Formula	Symmetry	Method	ρ [g cm⁻³]
V-Al compound V₃Al₂	No. 15	DFT (r2SCAN)	4.92